Task: estimate the PBEsol+U+SOC result for orthorhombic MgMnTeSe [Pmm2].
Answer: magnetic moment 1.25 μ_B/atom

Q: What does HSE06 give for the neutral point defect Pd_i in cubic Pd3S4 [Fd-3m] (56-atom cell)?
A: The density of states within about 0.4 eV of the Fermi energy is 0.242 states/eV per atom.

Q: What does HSE06+D3 give for an atomically thin sheet of trigonal Hf2SnSe6 [P-31m] (1 layer)?
A: The mean nearest-neighbor separation is 2.677 angstrom, the thickness between the outermost atoms is 3.132 angstrom and the unit-cell parameter a is 6.537 angstrom.

Q: What does PBEsol give for the neutral point defect Vac_Ti (site 2 of 2) in monoclinic WTi3O8 [P2/m] (24-atom cell, from the pure elements)?
A: The E_f is 6.28 eV.

Task: estimate the HSE06 result for the (100) face of orthorhombic Cs2SnBrI3 [Immm] (5.8 Å film).
Answer: ionization energy 5.06 eV

Task: estimate the HSE06 result for the point defect Ta_Y in tetragonal YCo2Ga2 [I4/mmm] (1 in 5).
Answer: density of states within about 0.4 eV of the Fermi energy 0.358 states/eV per atom

Q: What does HSE06 give for the (110) face of tetragonal CdSn4Te5 [I4] (13.9 Å film)?
A: The ionization energy is 4.51 eV.

Q: What does LDA give for the point defect Pd_P (site 4 of 4) in beta-zinc diphosphide [P2_1/c] (6.25% Pd) (remark: doubtful)?
A: The cell spin magnetic moment is 0.309 Bohr magnetons and the largest local spin magnetic moment μ_spin is 0.073 Bohr magnetons.

Task: estimate the r2SCAN result for the point defect O_N (site 5 of 7) in monoclinic In2Ga6N7Sb [Pm] (1 in 14).
Answer: density of states within about 0.4 eV of the Fermi energy 0.089 states/eV per atom

Q: What does PBEsol give for orthorhombic MnCo2 [Cmcm]?
A: The unit-cell parameter a is 2.422 angstrom, the b-axis length is 12.70 angstrom, the unit-cell parameter c is 3.880 angstrom, the mass density is 9.620 g cm⁻³, the mean nearest-neighbor separation is 2.387 angstrom and the smallest interatomic separation is 2.377 angstrom.

Task: estimate the PBEsol result for the (001) face of tetragonal Ag2Cu3 [I4/mmm] (8.7 Å film).
Answer: surface energy σ 1.09 J/m2

Task: estimate the GAM result for orthorhombic Ti4GaN2 [Cmcm].
Answer: density of states within about 0.4 eV of the Fermi energy 0.487 states/eV per atom

Q: What does SCAN give for tetragonal LiSr4Ta2NbO12 [I4/mmm] (remark: doubtful: it includes the strain energy of another functional's geometry)?
A: The mixing enthalpy with respect to Im-3m LiSr4Ta3O12 and Im-3m LiSr4Nb3O12 is -0.493 meV atom⁻¹.

Q: What does r2SCAN give for tetragonal Ni6ZnGe [P4/mmm]?
A: The density of states within about 0.4 eV of the Fermi energy is 0.693 states/eV per atom, the spin polarization P close to the Fermi level is -47.93 % and the largest local spin magnetic moment μ_spin is 0.343 Bohr magnetons.

Q: What does PET-OMAD-S (machine-learned potential) give for the point defect P_N in tetragonal NbCrN [P4/nmm] (1 in 8)?
A: The substitution energy E_sub is 4.06 eV.

Task: estimate the PBEsol result for tetragonal SrRh2SiGe [P4/nmm].
Answer: lowest zone-center optical phonon frequency (negative if imaginary) 77.45 1/cm

Q: What does r2SCAN give for tetragonal Mg4NbPd5 [P4/mmm]?
A: The unit-cell parameter a is 2.982 angstrom, the unit-cell parameter c is 17.69 angstrom, the mass density is 7.626 g cm⁻³, the mean nearest-neighbor separation is 2.743 angstrom and the smallest interatomic separation is 2.729 angstrom.

Task: estimate the PBEsol result for monoclinic YAgSSe [P2_1].
Answer: calculated minimum direct band gap 0.989 eV

Q: What does r2SCAN give for the point defect Ge_P in orthorhombic NaHgPO4 [Cmcm] (1 in 4)?
A: The unit-cell parameter a is 5.909 angstrom, the b-axis length is 9.444 angstrom, the unit-cell parameter c is 6.520 angstrom, the mean distance between the dopant and its 4 nearest neighbours is 1.750 angstrom and the change in average atomic volume is 2.265 %.

Q: What does HSE06 give for rhombohedral Rh4Cu [R-3m]?
A: The calculated E_gap is 0.00 eV.

Task: estimate the N12 result for orthorhombic Ti2TaSi6 [C222].
Answer: density of states within about 0.4 eV of the Fermi energy 0.327 states/eV per atom

Q: What does HSE03 give for the (110) surface of Ti3CuZn2 [P4/mmm] (7.8 Å film)?
A: The calculated E_gap is 0.00 eV.

Task: estimate the SOGGA result for monoclinic lutetium monogermanide (LuGe) [P2_1/m].
Answer: atomic volume 20.3 Å³ per atom

Q: What does r2SCAN give for the neutral point defect Vac_Ti in orthorhombic Ti2NbAl3 [Cmmm] (36-atom cell)?
A: The density of states within about 0.4 eV of the Fermi energy is 0.678 states/eV per atom.